Formula & Space group & System & Functional & Remark & Result \\
\hline
elementary step SiH3CH3* → SiH2CH3* + H* on the Si termination of tetragonal MoSi2(112) at 14.5 nm⁻² F precoverage & - & in-plane cell area 1.24 nm² & rev-vdW-DF2 & this method missed its lab check on clean surfaces' barriers; the surface itself rearranges; the layer has a lower arrangement that the search missed; the layer rearranges into a higher form than its reference, and a lower one may exist; may include a further rebuilding of the surface & activation barrier relative to the adsorbed reactant 0.83 eV; Ea,rev (from separately adsorbed products) 0.83 eV \\
Sc-substituted wurtzite GaN (16.7% cation-site substitution) & - & (0001) film, equibiaxial strain -2%, one SQS realization, cell contents Ga40Sc8N48 & r2SCAN & not checked against measurements & a 3.177 angstrom; unit-cell parameter c 5.282 angstrom \\
amorphous SiO2 surface with an OH density of 4.1 nm⁻² & - & reaction [C2H3O2]* + Mo(NtBu)2(NMe2)2 → NMe2* + [C2H3O2]Mo(NtBu)2(NMe2) (Mo(NtBu)2(NMe2)2 = bis(tert-butylimido)bis(dimethylamido)molybdenum) at a full inhibitor layer of acetic acid (bound by AcOH + OH* → C2H3O2* + H2O; 3.4 per nm²), 1.45 nm² supercell, gas pressure 10 Pa & transition-state theory on ωB97M-V//r2SCAN+rVV10 & not checked against measurements; from a constrained structure, not a true saddle; one patch of a glass that a learned potential made; the slab has a lower form; with estimated vibrations & lg(k/s⁻¹) for the reaction starting from the adsorbed state, 250 °C 0.5 \\
diffusion of the Al vacancy along the coincidence interface of NiAl(110) with two sheets of graphene & - & 9:20 coincidence cell, 30° rotation, graphene strained 0.8% and -1.2% & rev-vdW-DF2 & the same calculation in r2SCAN missed its lab check; an idealized interface & migration energy along [001] 1.24 eV; migration energy along [1-10] 1.42 eV; lowest activation energy for migration along the boundary minus that in the bulk -0.43 eV; migration barrier in the easiest direction minus the bulk's, plus the segregation energy -0.27 eV \\
wurtzite ZnO & P63mc & vacancy of Zn next to interstitial H, charge 0, spin 1/2, about C1 symmetry, nucleus: O with 4 Zn at 1.96 to 1.99 Å, 3.03 Å from the atom with the most spin & HSE06 & - & net p-electron spin within the atom's projector augmented-wave sphere 0.027 electrons \\
tetragonal Pt2Si & No. 139 & off-stoichiometric, +0.2 at.% Pt & PBEsol + transition-state theory with r2SCAN vibrations & the same calculation in r2SCAN missed its lab check on diffusion in compounds; a lower path may exist & Ea(Pt, ⊥ c, 300 °C) for net transport, non-tracer 2.88 eV; base-10 logarithm of the in-plane (basal) diffusion coefficient of Pt for net transport rather than tracer motion, in cm²/s, at 100 °C -37.9; base-10 logarithm of the in-plane (basal) diffusion coefficient of Pt for net transport rather than tracer motion, in cm²/s, at 300 °C -24.3; base-10 logarithm of the in-plane (basal) diffusion coefficient of Pt for net transport rather than tracer motion, in cm²/s, at 400 °C -20.5 \\
Ba-substituted perovskite SrTiO3 (3 Ba on Sr sites per 4 formula units) & - & lowest arrangement found, (110) film at +2% biaxial strain, space group Pm, pseudocubic axes a ≤ b & PBEsol & the same calculation in PBEsol on the r2SCAN+rVV10 structure missed its lab check; for one orientation of the dopants & electronic contribution to the permittivity along a 5.83; high-frequency relative permittivity ε∞ in the b direction 5.83; optical permittivity ε∞ along c 5.61 \\
the reaction AlH2(Me-amd)* → AlH(Me-amd)* + H* on Cu(111) & - & Me-amd: N,N'-dimethylacetamidinate & rev-vdW-DF2 & this method missed its lab check; no saddle, as the path falls straight to the products; a reactant or product has no intact minimum & peak energy of the proposed reaction pathway with respect to the gaseous reactant -1.58 eV \\
gas-phase reaction Ti(NMe2)3(OEt) → TiH(NMe2)3 + MeCHO & - & - & PBE0-D3(BJ) & not checked against measurements & molar enthalpy of reaction, Δ_rH_m, at 298 K 229.6 kJ mol⁻¹; entropy change of the reaction at 298 K and 1 bar 160 J/(mol K) \\
the reaction CH3F* → CH3* + F* on Al-terminated θ-CuAl2(001) & - & - & harmonic transition-state theory on RPBE//rev-vdW-DF2 & a structure isn't fully relaxed & log10(kf/s⁻¹) at 200 °C 9.3; log10(kf/s⁻¹) at 300 °C 9.9; log10(kf/s⁻¹) at 400 °C 10.3; log₁₀(k_−1/s⁻¹), reverse step, per site with θ = 1 for each reacting adsorbate, T = 300 °C -11.7; log10 of the fraction of gas-phase collisions with the surface that lead to reaction at 300 °C -5.6 \\
a-InGaZnO4 & - & O atom (bonded to 1 In, 1 Ga and 2 Zn; 3.76 Å from the defect) at an O vacancy holding two H (charge +2; as one H on metal and a hydroxyl; the missing O was bonded to 2 In, 1 Ga and 1 Zn; nearest metals In at 2.0 Å, Zn at 2.1 Å, Ga at 2.3 Å, In at 2.8 Å and Zn at 3.2 Å) & LAK on r2SCAN geometries & such values missed their lab check; a learned potential made the glass & ¹⁷O QCC (C_Q) -2.69 MHz \\
B2 YAu & No. 221 & - & RPBE + Boltzmann transport with electron-phonon scattering & the same calculation in r2SCAN missed its lab check & resistivity due to electron-phonon scattering at 295 K 22.8 micro-ohm cm; electron mean free path λ at 295 K, from the ρλ product and the phonon-limited resistivity 5.60 nm \\
Ge(100)-2×1 with both atoms of every dimer capped by a single H & - & reaction Ge-H* + WF6 → Ge-WF5* + HF (ligand exchange on a hydrogen-ended surface), A = 1.28 nm² per surface cell & r2SCAN+rVV10 & - & change in activation energy on including ZPE, with the adsorbed state as the initial state -0.04 eV; ZPE correction to the transition state energy, referenced to the separated reactants -0.05 eV; ZPE contribution to the adsorption energy of the precursor state before reaction 0.00 eV; zero-point vibrational contribution to the energy of reaction, from isolated reactants to isolated products 0.00 eV \\
diffusion of the Co vacancy along the coincidence interface of B20 CoSi(001) with Ta-terminated WC-type TaN(0001) & - & 8:21 coincidence cell, rotation angle 0°, TaN strained by -0.5% and -1.5% & r2SCAN & this method missed its lab check; an idealized interface; the host has moments that may be an artifact; not relaxed in its magnetic state; the interface was relaxed in a higher electronic state & segregation energy of the defect from the CoSi lattice interior (negative = trapped at the boundary) -0.38 eV \\
Ti-alloyed polar Pca2₁ HfO2 with Ti on 6.25% of cation sites & - & polar-phase (001) in-plane lattice, ε∥ = -1%, this phase in its lowest-energy epitaxial orientation, single quasirandom Hf30Ti2O64 supercell & HSE06 on r2SCAN+rVV10 geometries & not checked against measurements & total energy difference with respect to the Pca2_1 ferroelectric film 0.0 meV per formula unit \\
wurtzite AlN (10-10) slab model (space group P63mc, 3 cation layers, no substrate) & - & uncovered surfaces & one-shot HSE06 on r2SCAN+rVV10 orbitals and geometries & this method missed its lab check; it may have no barrier to the lower form; only metastable; the k-mesh can miss a band edge & bulk-referenced ionization potential (average of the two surfaces) 6.88 eV \\
hexagonal GaN & - & interstitial W atom & r2SCAN with HSE06 band edges & a lower state may be missing; a further charge may be stable; a charge may not be stable & highest stable charge q 5 e \\
the asymmetric 43.2° grain boundary (5 -8 4)/(-10 -2 1) (Σ35) in bcc W & - & - & r2SCAN & - & interfacial excess volume per unit area 0.27 angstrom; d_min(W-W) 2.47 angstrom \\
product complex of the gas-phase ligand exchange MoO2Br2 + Al(N(CH3)2)3 → MoO2(N(CH3)2)Br + Al(N(CH3)2)2Br & - & multiplicity = 1 & ωB97M-V//ωB97X-D3(BJ) & not checked against measurements & relative enthalpy at 298 K (vs. separated reactants) -226.3 kJ mol⁻¹ \\
diamond cubic Si & - & substitutional Ag impurity complexed with an interstitial H atom, charge -1, spin 1/2, about Cs symmetry, nucleus: Si with 3 Si at 2.31 to 2.32 Å and 1 Ag at 2.36 Å, 4.08 Å from the atom with the most spin & DD-PBE0 on HSE06 geometries & not fully relaxed & atomic spin population (Voronoi partitioning) 0.009 electrons \\
shorted parallel-plate capacitor made of (0001)-oriented WZ AlN and (001)-oriented, aluminum-terminated NiAl electrodes & - & 8-cation-layer film, NiAl electrodes (CsCl structure) strained to the film's lattice, monodomain, sharp interfaces & LDA on r2SCAN+rVV10 geometries & the same calculation in HSE06 missed its lab check; the electrode is strained by up to 6.0% & Schottky barrier for electrons ΦBn (P away from the contact) 1.53 eV; electron injection barrier at the electrode to which the polarization points 2.38 eV; hole injection barrier at the electrode from which the polarization points away 2.82 eV; p-type Schottky barrier with polarisation pointing towards the interface 1.97 eV \\
gas-phase DEA reaction C2H5Cl + e⁻ → C2H5⁻ + Cl & - & parent molecule: chloroethane & B2GP-PLYP-D3(BJ)//ωB97X-D3(BJ) & not checked against measurements & thermochemical threshold at 0 K 3.82 eV \\
a free-standing (011) film of 7 cation layers cut from polar orthorhombic (Pca21) Hf0.5Zr0.5O2 & - & polar axis c, Hf and Zr in alternate planes, bare & LDA on r2SCAN+rVV10 geometries & not checked against measurements & energy of the parent bulk crystal relative to the bulk monoclinic (P21/c) phase 43.3 meV per cation \\
amorphous In-Ga-Zn oxide (In:Ga:Zn = 1:4:1) & - & O atom (neighbours Ga at 1.86 Å (which has 5 O), Ga at 1.88 Å (3 O), In at 2.08 Å (5 O); 3.38 Å from the defect) at an O vacancy holding one H (charge 0; as H on metal; the missing O was bonded to 1 In, 1 Ga and 1 Zn; nearest metals Ga at 1.7 Å, In at 1.8 Å, Zn at 2.1 Å, Ga at 3.5 Å and Zn at 3.6 Å) & HSE06 on r2SCAN geometries & not checked against measurements; a learned potential made the glass; it may ionize in a larger cell; this form is never the stable one in HSE06 & A_iso(¹⁷O) -42.2 MHz; smallest-magnitude ¹⁷O A-tensor principal component -34.3 MHz; oxygen-17 principal hyperfine parameter A of intermediate magnitude -34.6 MHz; largest-magnitude principal value of the ¹⁷O hyperfine tensor -57.7 MHz \\